GaSb$_3$STe$_5$ (R3m); hybrid DFT (HSE06); mean density of states in a window of roughly ±0.2 eV centred on E$_F$: 0.067 states/eV per atom
Ba$_2$CoGa (R3m), +1% uniaxial strain along [11-20], other dimensions held; r²SCAN+rVV10; mean density of states in a window of roughly ±0.2 eV centred on E$_F$: 1.186 states/eV per atom; ΔE vs. the undeformed cell: 0.364 meV atom⁻¹; axial stress under uniaxial loading (tensile positive): 0.311 GPa
HfZrCSe (P$\bar{6}$m2); hybrid DFT (HSE06); mean density of states in a window of roughly ±0.2 eV centred on E$_F$: 0.157 states/eV per atom
TiWGe$_4$ (F222); r²SCAN+SOC; mean density of states in a window of roughly ±0.2 eV centred on E$_F$: 0.350 states/eV per atom